DFT results

## L12 AuCu3, Zn incorporated on the Cu sublattice (Zn_{Cu}), 1-in-24 replacement
r²SCAN results
remark: doubtful
substitutional energy: -0.31 eV

## VPt2Pd6 (space group Fmmm), Co substituting for Pt, 1 in 6
PET-OMat-S (machine-learned potential) results
substitutional energy: 0.43 eV

## rhombohedral Ga6Al2NP7 (space group R3m, #160), S incorporated on the P sublattice (S_{P}) (site 3 of 7), 1-in-21 replacement
PET-OMAD-S (machine-learned potential) results
substitutional energy: -0.52 eV

## LiAlO2 (space group I41/amd), Hg substituting for Al, 1 in 10
SevenNet-0 (machine-learned potential) results
substitutional energy: 8.72 eV

## rhombohedral CrTa2NbC4 (space group R3m, #160), Sn incorporated on the Nb sublattice (Sn_{Nb}), 1-in-4 replacement
MACE-MPA-0 (machine-learned potential) results
substitutional energy: 5.06 eV

## antiperovskite rubidium auride oxide, N incorporated on the O sublattice (N_{O}), 1-in-7 replacement
r²SCAN+D3(BJ)-ATM results
remark: doubtful: it includes the strain energy of another functional's geometry
substitutional energy: 4.98 eV

## trigonal Y2HfN3 (space group P-3m1, #164), Zr incorporated on the Hf sublattice (Zr_{Hf}), 1-in-4 replacement
MACE-MPA-0 (machine-learned potential) results
substitutional energy: 0.22 eV

## tetragonal HfZr2Pd (space group P4/mmm, #123), Cu incorporated on the Pd sublattice (Cu_{Pd}), 1-in-8 replacement
GGA-PBEsol results
substitutional energy: 1.08 eV

## Ca2NbNi3As4 (space group C222), Pb substituting for As (site 3 of 3), 1 in 12
TM results
remark: doubtful: it includes the strain energy of another functional's geometry
substitutional energy: 2.16 eV

## tetragonal ordered Ta2W2.5Mo0.5 (space group P4/mmm, #123), Ti incorporated on the Ta sublattice (Ti_{Ta}) (site 1 of 2), 1-in-16 replacement
MACE-MPA-0 (machine-learned potential) results
substitutional energy: 0.35 eV

## tetragonal yttrium tetraboride (space group P4/mbm, #127), Ga incorporated on the B sublattice (Ga_{B}) (site 1 of 3), 1-in-32 replacement
HSE results
substitutional energy: 5.08 eV

## triclinic Au5BiS4 (space group P-1, #2), P incorporated on the S sublattice (P_{S}) (2-fold site), 1-in-12 replacement
r²SCAN+D3(BJ) results
substitutional energy: 0.84 eV

## rhombohedral rubidium hydrosulfide (space group R3m, #160), Cs incorporated on the Rb sublattice (Cs_{Rb}), 1-in-12 replacement
r²SCAN+D3(BJ)+SOC results
remark: doubtful: it includes the strain energy of another functional's geometry
substitutional energy: 0.02 eV

## 1T-tin diselenide (space group P-3m1, #164), Ge incorporated on the Se sublattice (Ge_{Se}), 1-in-18 replacement
LDA results
remark: doubtful: it relaxed to a cell whose proportions differ from the given one's by over 8%
substitutional energy: 1.11 eV

## rhombohedral CuGePSe (space group R3m, #160), Bi incorporated on the Se sublattice (Bi_{Se}), 1-in-13 replacement
vdW-DF3-opt2 results
remark: doubtful: it includes the strain energy of another functional's geometry
substitutional energy: 1.68 eV

## ZrNi2Si2 (space group I4/mmm), Zn substituting for Ni, 1 in 10
HSE results
remark: doubtful: it includes the strain energy of another functional's geometry
substitutional energy: 1.15 eV